First-principles data

Interstitial Cl in rhombohedral LaAlO3 (R-3c) was studied in DD-RSH-CAM, where its d_min(Cl–O), q = +3 equals 1.80 angstrom.